DFT results

crystal & space group & system & functional & remark & solution energy of Na under Ta-rich conditions, relative to bulk Na [eV] & solution energy of Na under C-rich conditions, relative to bulk Na [eV] \\
\hline
TaC & Fm-3m & Na atom occupying a Ta lattice site, rich limits from the elemental reference phases or the onset of spontaneous vacancy formation, neglecting secondary compound phases & RPBE on r2SCAN geometries & not checked against measurements & 2.25 & 1.83 \\